Compound & Symmetry & Theory & Remark & Energy of mixing from BN and BP in the P63/mmc structure [meV/atom] \\
\hline
B$_{6}$P$_{5}$N & P$\bar{6}$2m, hexagonal & r2SCAN+rVV10 & doubtful: the cell and its end members may not have kept one structure & 157.4 \\